| Compound | Case | Theory | Remark | Solute contribution to the specific grain boundary resistance [fΩ m²] | Specific resistance [fΩ m²] | R̄ [%] | Area-normalized Landauer conductance [×10¹⁵ S/m²] |
|---|---|---|---|---|---|---|---|
| B at the Σ17 (530)[001] symmetric tilt grain boundary in bcc Mo | interstitial, 1.15 solute atoms per nm² | LAK + Landauer transport | the same calculation in r2SCAN missed its lab check on pure metals' clean boundaries; may not be converged | -0.064 | 0.873 | 50.2 | 0.5754 |
| Ti solute at the Cu Σ5(310)[001] STGB (fcc) | substitutional solute on the Cu site, 4.95 atoms nm⁻² | PBEsol + Landauer transport | the same calculation in r2SCAN missed its lab check on pure metals' clean boundaries; may not be converged | 0.421 | 0.573 | 39.7 | 0.6926 |
| W at the (11-23)[1-100] symmetric tilt grain boundary in hcp Ru | substituting for Ru, 3.63 solute atoms per nm² | r2SCAN + Landauer transport | this method missed its lab check on pure metals' clean boundaries; may not be converged | 0.024 | 0.673 | 54.0 | 0.8016 |
| NiAl (CsCl structure) Σ3 (112)[1-10] STGB containing interstitial H | 4.98 at/nm² of solute | PBEsol + Landauer transport | the same calculation in r2SCAN missed its lab check on pure metals' clean boundaries | 0.063 | 0.343 | 26.5 | 0.7716 |